InGaAsP (space group P1)
functional: BEEF-vdW
energy of mixing from InGaP2 and InGaAs2 in the Cmmm structure: 6.629 meV/atom